r2SCAN gives GeIr2O6 (space group P-421m) a mass density of 10.01 g/cm^3, a signed distance to the hull of all other phases (positive above) of 7 meV atom⁻¹, an E_coh per atom of 5.14 eV/atom and a N(E_F) of 0.30 per eV per atom.
r2SCAN+rVV10 predicts that RuCr2S5 (space group Cm) has a volume of 16.2 Å3/atom.
r2SCAN predicts that YFeOs (space group Pnma) has a formation enthalpy of -0.07 eV/atom.
HSE06 fit to orders, Monte Carlo gives OsFeO4 (space group P21212) (couplings: orders-hse06, transition: Néel, kelvin: 300) (remark: classical, and 1200 K with the quantum factor) a Néel temperature from HSE06 energy mapping of 768 K.
r2SCAN predicts that Al7C (space group R-3) has a magnetization M of 0.00 μ_B/atom.
r2SCAN predicts that ZnSc3HfNb5N10 (space group C2221) has a modulus of rigidity (G) of 192.9 GPa and a modulus of elasticity of 471 GPa.
r2SCAN+rVV10 predicts that ZnSbCl7 (space group P-1) has a formation enthalpy of -1.08 eV/atom.
r2SCAN+rVV10 gives AlZn4AgNi4 (space group P4/mmm) a mass density of 8.55 g/cm^3, a signed distance to the hull of all other phases (positive above) of 14 meV atom⁻¹, an E_coh per atom of 3.62 eV/atom and a N(E_F) of 0.41 per eV per atom.
r2SCAN+rVV10 predicts that Nb2RuO7 (space group Pnna) has a mass density of 5.76 g/cm^3, a signed distance to the hull of all other phases (positive above) of 82 meV atom⁻¹ and an E_coh per atom of 6.36 eV/atom.
r2SCAN+rVV10 predicts that NbSeF2 (space group Cmmm) has a mass density of 5.71 g/cm^3, a signed distance to the hull of all other phases (positive above) of 26 meV atom⁻¹ and an E_coh per atom of 5.22 eV/atom.
r2SCAN predicts that Ni3Co (space group Pmma) (remark: not an altermagnet) has a current spin polarization along the optimal direction of 0.00 %, a max. AM spin splitting of 0.00 eV and an average altermagnetic (AM) splitting of opposite-spin bands of 0.000 eV.
PBEsol predicts that the (11-23) Fe4WNb surface (space group P63mc) has a γ_surf of 3.49 J/m².
r2SCAN gives NbYF6 (space group R-3m) a volume of 16.6 Å3/atom.
r2SCAN+rVV10 gives ordered Sn0.5Ge0.5O2 (space group Cmmm) a mass density of 6.62 g/cm^3, a signed distance to the hull of all other phases (positive above) of 35 meV atom⁻¹ and an E_coh per atom of 5.05 eV/atom.
r2SCAN+rVV10 gives the (11-20) CuPt-ordered InSb0.5As0.5 surface a γ_surf of 0.56 J/m².
r2SCAN+rVV10 gives Ni2ZnAs2 (space group R-3m) a formation enthalpy of -0.23 eV/atom.